Simulation summary

At the r2SCAN with HSE06 band edges level, the point defect As(i) in zinc-blende SiC (remark: a lower state may be missing; a further charge may be stable) shows a lowest charge state that is stable of 0.00 e. According to DD-RSH-CAM, the point defect Hf(Ti) in rhombohedral Pb2ZrTiO6 (R3m) has a lowest charge state that is stable of 0.00 e. At the r2SCAN with HSE06 band edges level, the point defect Sn(Pb) in orthorhombic PbZrO3 (Pbam) (lattice site 4g, 4 bonds to O averaging 2.50 Å) (remark: a charge may not be stable; the carriers may be the host's own) shows a lowest charge state that is stable of -2 e. At the DD-RSH-CAM level, the point defect As(Ba) in tetragonal BaTiO3 (P4mm) (remark: the perfect host is probably unstable at 0 K; a further charge may be stable) shows a lowest charge state that is stable of 0.00 e. At the DD-RSH-CAM level, the point defect B(As) in monoclinic As2Se3 (4e Wyckoff site, 3 Se neighbours, mean distance 2.42 Å) (remark: a further charge may be stable; a charge may not be stable; a lower state may be missing) shows a lowest charge state that is stable of -2 e. At the r2SCAN with HSE06 band edges level, the point defect Pt(Ti) in anatase TiO2 shows a lowest charge state that is stable of -2 e. According to DD-RSH-CAM, Cr on Si's site in α-quartz SiO2 (P3221) (remark: this method missed its lab check) has a lowest charge state that is stable of -2 e. According to DD-RSH-CAM, the point defect Al(In) in bixbyite In2O3 (Ia-3) (Wyckoff 8a site, 6-fold coordinated by O, mean neighbour distance 2.18 Å) (remark: a further charge may be stable) has a lowest charge state that is stable of 0.00 e. At the DD-RSH-CAM level, the point defect Ta(i) in InP (remark: a lower state may be missing; this method missed its lab check) shows a lowest charge state that is stable of 0.00 e. According to hybrid DFT (HSE06), the point defect Si(i) in monoclinic B4C (Cm) (remark: a lower state may be missing; the guest may have taken a host atom's site; this method missed its lab check) has a lowest charge state that is stable of -2 e. At the DD-RSH-CAM level, the point defect C(S) in hawleyite (CdS) (remark: a further charge may be stable; a charge may not be stable) shows a lowest charge state that is stable of -2 e. At the hybrid DFT (HSE06) level, Na on Mg's site in MgAl2O4 spinel (Fd-3m) (remark: a lower state may be missing; a further charge may be stable; not checked against measurements) shows a lowest charge state that is stable of -1 e. At the hybrid DFT (HSE06) level, the point defect Ru(Ti) in cubic SrTiO3 shows a lowest charge state that is stable of -2 e. According to r2SCAN+rVV10 with HSE06 band edges, interstitial Mo in In3AlAs4 (P-43m) (an ordered alloy) (remark: a lower state may be missing; a further charge may be stable) has a lowest charge state that is stable of 0.00 e. At the DD-RSH-CAM level, vanadium on the Y site in cubic Y2O3 (Ia-3) (Wyckoff position 24d, coordinated by 6 O at an average distance of 2.28 Å) (remark: a charge may not be stable; the carriers may be the host's own; a further charge may be stable; this method missed its lab check) shows a lowest charge state that is stable of -2 e. At the hybrid DFT (HSE06) level, Al on Dy's site in Dy2O3 (Ia-3) (on the 8a site with 6 O neighbours at a mean 2.28 Å) (remark: a further charge may be stable) shows a lowest charge state that is stable of 0.00 e.